DFT results

According to r2SCAN, a (111)-oriented AuCu3-type YSn₃ surface (13.4 Å slab) has a vacuum work function of 3.97 eV.

At the PBEsol level, a (001)-oriented NbPS surface [Immm, orthorhombic] (11.9 Å slab) shows a specific surface energy of 1.40 J m-2.

According to HSE06@PBE, a (112̄0)-oriented α-lithium aluminate surface (7.1 Å slab) has a valence band maximum below the vacuum level of 7.00 eV.

At the PBEsol+D3 level, Bi₄O₄TeSe [Cmmm, orthorhombic] (remark: doubtful: it includes the strain energy of another functional's geometry) shows a formation energy from the elements of -1.00 eV atom⁻¹.